Simulation summary

NiZnGa2 [P-3m1] (at 4 GPa) was studied in DFT-PBEsol (remark: without LO-TO splitting), where its highest-frequency Γ mode without LO–TO splitting equals 296 cm-1.